DFT results

Crystal & Space group & Case & Method & Remark & Result \\
\hline
rhombohedral manganous oxide (MnO) & R-3m & neutral vacancy on the O sublattice, 28-atom simulation cell & DFT-PBE & - & maximum spin magnetic moment on a single atom 4.328 Bohr magnetons \\
RuIn3 & P42/mnm & (001) surface, 3.6 Å film & DFT-PBE & - & electron affinity (EA) 3.96 eV \\
monoclinic TiZrTe$_4$ & P2/m & ultrathin sheet, 2-layer-thick film & PBE+D3(BJ) & - & avg. NN distance r$_{NN}$ 2.792 Å; thickness between the outermost atoms 10.15 Å; average layer-to-layer distance 6.504 Å \\
elemental ruthenium (Ru) & - & slab cut parallel to the (10-10) plane, t ≈ 12 Å, outermost Ru atoms replaced with Fe & DFT-PBEsol & - & work function φ 4.88 eV \\
tetragonal MgNa$_4$Te$_2$Cl$_2$ & I4/mmm & (100) surface plane, film thickness 8.8 Å & DFT-r2SCAN & - & ionization potential (IP) 4.55 eV \\
cubic indium mononitride & - & C on the N site, on 1 of 16 sublattice sites & WC & doubtful: it includes the strain energy of another functional's geometry & substitutional energy 3.08 eV \\
trigonal W$_2$MoO$_9$ & P-3m1 & - & MACE-MPA-0 (machine-learned potential) & - & polycrystalline shear modulus in the Voigt-Reuss-Hill approximation 109.9 GPa; Young's modulus (Voigt–Reuss–Hill average) 278.6 GPa; largest normal-mode wavenumber at the simulation cell's Brillouin-zone center 998.4 cm-1 \\
tetragonal Ge$_5$HfN$_8$ & I-4 & Sb on the Ge site (site 2 of 2), on 1 of 10 sublattice sites & DFT-PBEsol & doubtful & net μ$_{spin}$ per cell 0.406 Bohr magnetons; maximum spin magnetic moment on a single atom 0.068 Bohr magnetons \\
orthorhombic NaGeNO & Pca2$_1$ & - & DFT-PBEsol & doubtful & directionally averaged hole effective mass (harmonic mean) 2.970 m0 \\
GeIn$_2$Te$_4$ & - & neutral Te-on-In antisite defect in a sheet, 28-atom simulation cell, with respect to the elemental phases & DFT-PBEsol & doubtful: the cell's symmetry or starting geometry may have kept it from a lower structure & E$_f$ 0.86 eV \\
Sn$_3$SSe$_5$ & - & P on the Se site (site 4 of 5) in a sheet, on 1 of 15 sublattice sites & DFT-HSE06 & doubtful & net μ$_{spin}$ per cell 1 Bohr magnetons \\
α-quartz silicon(IV) oxide & P3$_1$21 & neutral O interstitial, O-rich environment, 27 atoms per supercell & PBE+D4 & doubtful: it includes the strain energy of another functional's geometry & E$_f$ 1.95 eV \\